First-principles data

Q: What does r²SCAN give for Mn<sub>2</sub>YSi<sub>2</sub> [I4/mmm, tetragonal]?
A: The gain of a non-collinear order over the lowest collinear one is 117.6 meV per magnetic atom, the gain of a non-collinear order with the crystal held is 86.2 meV per magnetic atom, the gain of a non-coplanar order over the lowest flat or collinear one is 0.0 meV per magnetic atom, the gain of the lowest order found, collinear or not, over the try's own is 117.6 meV per magnetic atom, the angle between the nearest spins that lie on no one line is 89 ° and the net moment per magnetic atom with spins free to turn is 0.00 μB.

Q: What does r²SCAN give for Cu<sub>9</sub>Mn<sub>3</sub>Nd<sub>2</sub>As<sub>7</sub> [P-6, hexagonal]?
A: The gain of a non-collinear order over the lowest collinear one is 10.5 meV per magnetic atom, the gain of a non-collinear order with the crystal held is 11.7 meV per magnetic atom, the gain of a non-coplanar order over the lowest flat or collinear one is 0.0 meV per magnetic atom, the gain of the lowest order found, collinear or not, over the try's own is 10.5 meV per magnetic atom, the angle between the nearest spins that lie on no one line is 120 ° and the lead of the lowest order, collinear or not, over parallel spins is 118 meV per magnetic atom.